DFT results

compound	symmetry	case	method	remark	result	expt.
Ta4Nb2MoWCo4	Amm2	-	optPBE-vdW	doubtful: it includes the strain energy of another functional's geometry	energy relative to the composition-weighted average of Ta2NbMoCo2 and Ta2NbWCo2 in their Fmm2 forms -0.246 meV atom⁻¹	-
La2AuAl6Ge4(10-11) surface	R-3m	11.0 Å slab	GAM	doubtful	electronic density of states near the Fermi level (within about 0.2 eV) 0.438 states/eV per atom	-
Zn2STe	Cm	neutral S-on-Zn antisite (site 2 of 6), 36-atom cell	r2SCAN meta-GGA	-	computed largest E_g near the Fermi energy 0.578 eV; computed energy separation between the highest filled and lowest empty states 0.578 eV	undoped ZnS0.5Te0.5 (alloy): band gap = 2.36 eV
TiWSi(001) surface	Pnma	8.0 Å slab	HSE06 hybrid DFT	-	E_vac − E_F 4.5 eV	-
CuAgHgSiSe2Te2	Aem2	-	HSE06 hybrid DFT	-	computed energy band gap 1.2 eV	-
Sr4N2BrI	R-3m	-	r2SCAN meta-GGA	-	a 3.975 angstrom; cell length c 45.22 angstrom	-
Cr4Ni(001) surface	Fmmm	9.9 Å slab	HSE06 hybrid DFT	-	electronic density of states near the Fermi level (within about 0.2 eV) 0.719 states/eV per atom	-
CsRbMg4Hg4As6	Fmmm	-	r2SCAN meta-GGA	-	enthalpy of formation -0.5 eV per atom	-
CaCuBi	Pnma	(010) surface, 6.9 Å film	HISS	doubtful: it includes the strain energy of another functional's geometry	specific surface energy 0.7 J m⁻²	-
Hf2AgZn2	P4/mbm	V(Hf)⁰ center, 30-atom supercell	r2SCAN+SOC	-	electronic density of states near the Fermi level (within about 0.4 eV) 0.644 states/eV per atom	-
LaBi2Sb2	Cmcm	(001) surface, 9.5 Å film	GGA-PBEsol	-	E_vac − E_F 3.9 eV	-
Cr3Fe2Ir4	Immm	-	r2SCAN meta-GGA	not the ground state; doubtful: two programs disagree under PBEsol	D_calc 14.25 g/cm^3; nearest-neighbor distance averaged over all atoms 2.609 angstrom; mean interatomic distance between iron and its 12 nearest neighbouring atoms 2.686 angstrom	-
La5Ag4Cu(101) surface	P4/mmm	14.5 Å slab	vdW-DF-cx	doubtful: it includes the strain energy of another functional's geometry	specific surface energy 1.2 J m⁻²	-
MoCo3	Pmmn	-	WC	-	net magnetization 0.3 μB/atom	-
Ag2MnSbSe4	Pmn21	-	r2SCAN+rVV10	-	electronic density of states near the Fermi level (within about 0.4 eV) 0.227 states/eV per atom; spin polarization around the Fermi energy 20.98 %; maximum local spin moment 4.248 μ_B	-
SrNbO3(100) surface	I4/mcm	8.5 Å slab	GGA-PBEsol	-	specific surface energy 1.4 J m⁻²	-
Nb2CuC MAX phase(11-20) surface	-	4.7 Å slab	r2SCAN+SOC	-	E_vac − E_F 3.6 eV	-
ordered Sr0.2Ca0.8S(100) surface	C2/m	17.5 Å slab	r2SCAN meta-GGA	-	conduction band minimum below the vacuum level 2.7 eV	-
BeV2O6	C2	-	HSE06 hybrid DFT	-	computed largest E_g near the Fermi energy 4.030 eV; computed energy separation between the highest filled and lowest empty states 4.030 eV	-
ZrTiMoPd	F-43m	V(Mo)⁰ center, 32-atom simulation cell, with respect to the elemental phases	GGA-PBEsol	-	formation energy 1.0 eV	-
Ir2CoPt(110) surface	P4mm	5.7 Å slab	GGA-PBEsol	-	electronic density of states near the Fermi level (within about 0.2 eV) 1.437 states/eV per atom; spin polarization around the Fermi energy -15.18 %; maximum local spin moment 1.553 μ_B	-
Y6CSe5	C2/m	C(i)⁰ center, 36-atom simulation cell, with respect to the elemental phases	GGA-PBEsol	-	formation energy -0.2 eV	-
InGaAl2O6(100) surface	C2/c	8.0 Å slab	r2SCAN+D3(BJ)-ATM	-	conduction band minimum below the vacuum level 5.0 eV	-
K2PtAs2(100) surface	Cmcm	6.3 Å slab	r2SCAN meta-GGA	-	nearest-neighbor distance averaged over all atoms 2.755 angstrom; slab thickness between the outermost nuclei 5.136 angstrom; separation of the closest pair of atoms 2.442 angstrom	-